Calculated properties

1. BeLiCsBr$_4$ (P2$_1$/m, #11): r2SCAN+rVV10 energy above hull 18 meV/atom, cohesive energy 3.35 eV/atom, density 3.90 g/cm³
2. LaY2PuO8 (Cmmm): DFT (r2SCAN) sizes of spin moments (with spin-orbit coupling, Pu) 1.08 μB
3. Bi$_3$Pd$_2$Ca$_2$ (C2/m, #12): r2SCAN+rVV10 nearest neighbours (Pd–Bi) 2.83 Å, nearest neighbours (Ca–Pd) 3.18 Å
4. MoVNbTa (F-43m, #216): DFT (r2SCAN) mean spins with what they induce (V) 1.6 μB